Calculated properties

[hybrid DFT (HSE06)] GeSi2O6 [C2, #5]: computed band gap = 6.79 eV
[hybrid DFT (HSE06)] GaMg2PN4 [Pmn2_1, #31]: computed band gap = 4.07 eV